First-principles data

Formula, Symmetry, Case, Method, Outward relaxation of surface Ni atoms relative to the slab center [Å]
NiSi, Pmmn, "(001) surface, ending in Ni over Si", DFT (r2SCAN), -0.12